Calculated properties

* Mg4LaY (F-43m), calcium substitutional on yttrium, substituted fraction x = 1/8: optB88-vdW density of electronic states g(E) within roughly 0.4 eV on either side of the Fermi level 0.990 states/eV per atom
* Cs3TeO3F3 (R3), sulfur substitutional on oxygen, substituted fraction x = 1/9: r²SCAN+D3(BJ)-ATM (remark: doubtful: it includes the strain energy of another functional's geometry) energy of substitution 1.9 eV